Q: What does transition-state theory on ωB97M-V//PBE0-D3(BJ) give for the gas-phase reaction Zn(OEt)2 + NH3 → Zn(NH2)(OEt) + EtOH (remark: not checked against measurements; the saddle lies below the separated products; the reactants first form a complex; the barrier from the reactants' complex may be much higher)?
A: The common logarithm of the pseudo-unimolecular rate constant in s⁻¹ at 200 °C with the co-reactant at 100 Pa is 2.6, the common logarithm of the pseudo-unimolecular rate constant in s⁻¹ at 300 °C with the co-reactant at 100 Pa is 2.6 and the common logarithm of the pseudo-unimolecular rate constant in s⁻¹ at 400 °C with the co-reactant at 100 Pa is 2.6.

Q: What does transition-state theory on r2SCAN-D4//PBE0-D3(BJ) give for the gas-phase reaction MgCp2 + HF → MgCpF + CpH (remark: not checked against measurements; the saddle lies below the separated products; the reactants first form a complex; the barrier from the reactants' complex may be much higher)?
A: The common logarithm of the pseudo-unimolecular rate constant in s⁻¹ at 400 °C with the co-reactant at 100 Pa is 6.6.

Task: estimate the transition-state theory on PBE0-D3(BJ) result for the gas-phase reaction In(OiPr)3 + H2O → In(OH)(OiPr)2 + iPrOH (remark: not checked against measurements; the saddle lies below the separated products; the reactants first form a complex; the barrier from the reactants' complex may be much higher).
Answer: common logarithm of the pseudo-unimolecular rate constant in s⁻¹ at 400 °C with the co-reactant at 100 Pa 6.6

Task: estimate the transition-state theory on PBE0-D3(BJ) result for the gas-phase reaction SiH2(NMe2)2 + HF → SiH2F(NMe2) + HNMe2 (remark: not checked against measurements; the barrier from the reactants' complex may be much higher).
Answer: common logarithm of the pseudo-unimolecular rate constant in s⁻¹ at 200 °C with the co-reactant at 100 Pa 2.0, common logarithm of the pseudo-unimolecular rate constant in s⁻¹ at 300 °C with the co-reactant at 100 Pa 2.0 and common logarithm of the pseudo-unimolecular rate constant in s⁻¹ at 400 °C with the co-reactant at 100 Pa 2.1

Q: What does transition-state theory on PBE0-D3(BJ) give for the gas-phase reaction Sb(SiMe3)3 + HF → Sb(SiMe3)2F + SiHMe3 (remark: not checked against measurements; the barrier from the reactants' complex may be much higher)?
A: The common logarithm of the pseudo-unimolecular rate constant in s⁻¹ at 200 °C with the co-reactant at 100 Pa is -17.5, the common logarithm of the pseudo-unimolecular rate constant in s⁻¹ at 300 °C with the co-reactant at 100 Pa is -13.8 and the common logarithm of the pseudo-unimolecular rate constant in s⁻¹ at 400 °C with the co-reactant at 100 Pa is -11.2.

Task: estimate the transition-state theory on ωB97M(2)//PBE0-D3(BJ) result for the gas-phase reaction Mo(iPrCp)2H2 + NH3 → Mo(iPrCp)H2(NH2) + iPrCpH (remark: not checked against measurements; the saddle lies below the separated products; the functionals disagree widely; the barrier from the reactants' complex may be much higher).
Answer: common logarithm of the pseudo-unimolecular rate constant in s⁻¹ at 200 °C with the co-reactant at 100 Pa -21.7, common logarithm of the pseudo-unimolecular rate constant in s⁻¹ at 300 °C with the co-reactant at 100 Pa -17.6 and common logarithm of the pseudo-unimolecular rate constant in s⁻¹ at 400 °C with the co-reactant at 100 Pa -14.7

Q: What does transition-state theory on ωB97M-V//PBE0-D3(BJ) give for the gas-phase reaction In(NEt2)3 + H2O → In(NEt2)2(OH) + HNEt2 (remark: not checked against measurements; the saddle lies below the separated products; the reactants first form a complex; the barrier from the reactants' complex may be much higher; at the collision or kT/h limit)?
A: The common logarithm of the pseudo-unimolecular rate constant in s⁻¹ at 200 °C with the co-reactant at 100 Pa is 7.0.

Q: What does transition-state theory on ωB97M-V//PBE0-D3(BJ) give for the gas-phase reaction ZrMe4 + H2S → ZrMe3(SH) + CH4 (remark: not checked against measurements; the barrier from the reactants' complex may be much higher)?
A: The common logarithm of the pseudo-unimolecular rate constant in s⁻¹ at 200 °C with the co-reactant at 100 Pa is 0.0, the common logarithm of the pseudo-unimolecular rate constant in s⁻¹ at 300 °C with the co-reactant at 100 Pa is 0.6 and the common logarithm of the pseudo-unimolecular rate constant in s⁻¹ at 400 °C with the co-reactant at 100 Pa is 1.1.

Q: What does transition-state theory on CCSD(T)//PBE0-D3(BJ) give for the gas-phase reaction RuCp(dmpd) + H2 → RuCpH + Hdmpd (dmpd: 2,4-dimethylpentadienyl) (remark: not checked against measurements; the saddle lies below the separated products; oxidative addition wasn't searched)?
A: The common logarithm of the pseudo-unimolecular rate constant in s⁻¹ at 200 °C with the co-reactant at 100 Pa is -20.5, the common logarithm of the pseudo-unimolecular rate constant in s⁻¹ at 300 °C with the co-reactant at 100 Pa is -14.9 and the common logarithm of the pseudo-unimolecular rate constant in s⁻¹ at 400 °C with the co-reactant at 100 Pa is -11.6.

Q: What does transition-state theory on CCSD(T)//PBE0-D3(BJ) give for the gas-phase reaction WOF4 + SiH4 → W(O)HF3 + SiH3F (remark: not checked against measurements)?
A: The common logarithm of the pseudo-unimolecular rate constant in s⁻¹ at 200 °C with the co-reactant at 100 Pa is -8.0, the common logarithm of the pseudo-unimolecular rate constant in s⁻¹ at 300 °C with the co-reactant at 100 Pa is -6.1 and the common logarithm of the pseudo-unimolecular rate constant in s⁻¹ at 400 °C with the co-reactant at 100 Pa is -4.7.

Q: What does transition-state theory on ωB97M-V//PBE0-D3(BJ) give for the gas-phase reaction Si(OH)(OtBu)3 + HF → SiF(OH)(OtBu)2 + tBuOH (remark: not checked against measurements; the barrier from the reactants' complex may be much higher)?
A: The common logarithm of the pseudo-unimolecular rate constant in s⁻¹ at 200 °C with the co-reactant at 100 Pa is -4.1, the common logarithm of the pseudo-unimolecular rate constant in s⁻¹ at 300 °C with the co-reactant at 100 Pa is -3.1 and the common logarithm of the pseudo-unimolecular rate constant in s⁻¹ at 400 °C with the co-reactant at 100 Pa is -2.4.

Q: What does transition-state theory on PBE0-D3(BJ) give for the gas-phase reaction MoO2(Me-amd)2 + NH3 → MoO2(NH2)(Me-amd) + HMe-amd (Me-amd: N,N'-dimethylacetamidinato) (remark: not checked against measurements; the saddle lies below the separated products; the barrier from the reactants' complex may be much higher)?
A: The common logarithm of the pseudo-unimolecular rate constant in s⁻¹ at 200 °C with the co-reactant at 100 Pa is -0.5, the common logarithm of the pseudo-unimolecular rate constant in s⁻¹ at 300 °C with the co-reactant at 100 Pa is -0.2 and the common logarithm of the pseudo-unimolecular rate constant in s⁻¹ at 400 °C with the co-reactant at 100 Pa is 0.0.